- O-deficient site (V_O) with 2 H added, close to the a-SiO2/a-InGaZnO4 interface, 5.6 Å into the amorphous SiO2 from interface 1: TASK (remark: one site in one model; shallow levels aren't counted; the passivant doesn't stay bonded at the defect; includes a wider rearrangement of the stack) stable defect charge at E_F − E_V = 0, with E_V that of a-InGaZnO4 4 e, stable charge q with the Fermi energy at the amorphous InGaZnO4 conduction-band edge 2 e
- an O vacancy with added 2 H near the interface of amorphous Al2O3 on amorphous InGaZnO4, 6.6 Å into the amorphous InGaZnO4 from interface 2: HISS (remark: one site in one model; shallow levels aren't counted; the passivant doesn't stay bonded at the defect; a nearby site is lower; a lower state of another sort isn't counted; includes a wider rearrangement of the stack) stable defect charge at E_F − E_V = 0, with E_V that of a-InGaZnO4 4 e, stable charge q with the Fermi energy at the amorphous InGaZnO4 conduction-band edge 2 e